Calculations on Pb<sub>3</sub>MgS<sub>3</sub>Se (space group Cm, no. 8) with DFT (PBEsol) yield a transverse speed of sound in a polycrystal of 2.078 km/s and an elastic Debye temperature of 237.5 K.
Calculations on a sheet of AuNbS3 (space group P21/m) (1 layer) with SevenNet-l3i5 (machine-learned potential) (remark: doubtful: it includes the strain energy of another functional's geometry) yield a formation energy of -0.57 eV per atom.
With DFT (PBEsol), we obtain for a neutral Rh antisite on the Zr site in Rh<sub>2</sub>MnZr (space group Fm-3m, no. 225) (32-atom supercell, elemental reference states) a formation energy of 2.51 eV.
Calculations on RuAg2SOF4 (space group Cm) with r2SCAN+rVV10 (remark: doubtful: the cell and its end members may not have kept one structure) yield an energy of mixing from RuAg2O2F4 and RuAg2S2F4 in the C2/m structure of 68.05 meV/atom.
Calculations on alpha-SnO (space group P4/nmm) with DFT (LDA) yield a density of states within about 0.4 eV of the Fermi level of 0.051 states/eV per atom.
With HSE03, we obtain for a Sn atom occupying a Mg lattice site (next to 2 Cu, 2 La and 8 Mg) in CuLaMg<sub>4</sub> (space group P-62m, no. 189) (sublattice concentration 1/24) a density of states within about 0.4 eV of the Fermi level of 0.479 states/eV per atom.
With DFT (r2SCAN), we obtain for a Se atom occupying an As lattice site in SnCdPAs (space group I2<sub>1</sub>2<sub>1</sub>2<sub>1</sub>, no. 24) (sublattice concentration 1/8) a substitution energy of 0.10 eV.
Calculations on Si substituting for S in GeS2 (space group I-42d) (1 in 20) with DFT (r2SCAN) yield a substitution energy of 2.60 eV.
Calculations on ZnSiO<sub>3</sub> (space group Ibam, no. 72) with DFT (PBEsol) yield a lattice constant a of 9.353 Å, a lattice constant b of 10.91 Å and a lattice constant c of 5.488 Å.
With DFT (PBEsol), we obtain for Ta7Cr6 (space group R-3m) an elastic constant C33 of 337.9 GPa, an elastic constant C44 of 70.86 GPa, a Poisson's ratio (Hill average) of 0.354, a longitudinal speed of sound in a polycrystal of 5.009 km/s, a transverse speed of sound in a polycrystal of 2.384 km/s and an elastic Debye temperature of 324.6 K.
Calculations on PbSn<sub>5</sub>Se<sub>8</sub> (space group C2/m, no. 12) with rVV10 yield a density of states within about 0.4 eV of the Fermi level of 0.505 states/eV per atom.
With HSE12, we obtain for a PdTa<sub>2</sub>(0 0 1) slab (space group Fmmm, no. 69) (film 12.8 angstroms in thickness) a work function of 4.57 eV.
With vdW-DF-cx, we obtain for an Al<sub>4</sub>GaIr(0 1 0) slab (space group I4<sub>1</sub>/amd, no. 141) (film 10.5 angstroms in thickness) a theoretical band gap of 0.00 eV.
With r2SCAN+SOC, we obtain for a Rh<sub>3</sub>Ir<sub>7</sub>(0 1 0) slab (space group C2/m, no. 12) (film 7.6 angstroms in thickness) a work function of 5.45 eV.
With hybrid DFT (HSE06), we obtain for a neutral Mn antisite on the Ca site in MnCaF<sub>6</sub> (space group R-3, no. 148) (simulation box of 32 atoms) a theoretical widest gap near the Fermi level of 0.987 eV, a theoretical gap between filled and empty levels of 0.546 eV, a net spin moment of the cell of 17 μB and a largest spin moment on one atom of 4.126 μB.
Calculations on Mg2Rh (space group P-62m) with HSEsol yield a density of states within about 0.2 eV of the Fermi level of 0.267 states/eV per atom.
With AM05, we obtain for a neutral Ni-on-Cu antisite in Rh3Ni3Cu2Al8 (space group P4/mmm) (32-atom cell) a density of states within about 0.4 eV of the Fermi level of 0.403 states/eV per atom.
Calculations on the (100) surface of SrAgTeF (space group P4/nmm) (4.3 Å film) with HISS yield an electron affinity of 2.76 eV.
Calculations on a neutral Mo antisite on the Y site (site 1 of 2) in MoY<sub>3</sub>C<sub>3</sub> (space group Cmcm, no. 63) (28-atom supercell, elemental reference states) with hybrid DFT (HSE06) (remark: doubtful: it includes the strain energy of another functional's geometry) yield a formation energy of 1.54 eV.
With hybrid DFT (HSE06), we obtain for an IrCeSr<sub>2</sub>O<sub>6</sub>(0 1 0) slab (space group P2<sub>1</sub>/c, no. 14) (film 11.7 angstroms in thickness) (remark: doubtful) an electron affinity of 3.81 eV.
Calculations on an Al<sub>3</sub>Cu<sub>2</sub>PtZr<sub>3</sub>(10-10) slab (space group P-62m, no. 189) (film 5.7 angstroms in thickness) with hybrid DFT (HSE06) yield a theoretical band gap of 0.00 eV.
With vdW-DF, we obtain for a Mn atom occupying an Ir lattice site in Al<sub>6</sub>Cu<sub>2</sub>CoIr (space group P3m1, no. 156) (sublattice concentration 1/4) (remark: doubtful: it includes the strain energy of another functional's geometry) a substitution energy of 2.47 eV.
Calculations on a neutral Co antisite on the Ru site (next to 4 Al, 1 Co, 4 Nb and 5 Ru) in AlCoRuNb (space group P4mm, no. 99) (48-atom supercell, elemental reference states) with MACE-MPA-0 (machine-learned potential) (remark: not the ground state) yield a formation energy of 0.52 eV.
Calculations on SnPbSe<sub>2</sub> (space group Cmmm, no. 65) with DFT (LDA) (remark: doubtful: it includes the strain energy of another functional's geometry) yield a formation energy of -0.48 eV per atom.
Calculations on GaAgMgBa (space group R3m, no. 160) with HISS yield a density of states within about 0.4 eV of the Fermi level of 0.503 states/eV per atom.
Calculations on GaAlBaSe<sub>4</sub> (space group Ama2, no. 40) with TASK yield a theoretical band gap of 3.75 eV.
Calculations on a SnInSb(11-20) slab (space group P3m1, no. 156) (film 6.4 angstroms in thickness) with HISS+SOC yield a density of states within about 0.2 eV of the Fermi level of 0.164 states/eV per atom.
Calculations on ordered PbTe<sub>0.5</sub>Se<sub>0.5</sub> (space group Pmmm, no. 47) with hybrid DFT (HSE06) yield a lattice constant a of 4.473 Å, a lattice constant b of 6.382 Å, a lattice constant c of 13.45 Å, a density of 8.056 g/cm³, a mean distance to the nearest neighbour of 3.127 Å and a mean distance from Se to its 6 nearest neighbours of 3.128 Å.
Calculations on a Ba atom occupying a Rb lattice site in Bi<sub>2</sub>Au<sub>3</sub>Na<sub>2</sub>Rb (space group R-3m, no. 166) (sublattice concentration 1/4) with MACE-MPA-0 (machine-learned potential) yield a substitution energy of -1.17 eV.
Calculations on an Al<sub>4</sub>PtRu<sub>3</sub>(11-20) slab (space group R-3m, no. 166) (film 10.5 angstroms in thickness) with DFT (PBEsol) yield a work function of 4.83 eV.
With DFT (LDA), we obtain for Rh substituting for Hf in HfSiO4 (space group I41/amd) (1 in 8) a theoretical widest gap near the Fermi level of 2.031 eV and a theoretical gap between filled and empty levels of 0.192 eV. Experimentally, undoped HfSiO4 (amorphous) has a band gap of 6.0 eV.
Calculations on an AlCu<sub>2</sub>Pd(1 1 0) slab (space group F-43m, no. 216) (film 4.2 angstroms in thickness) with TM yield a work function of 4.80 eV.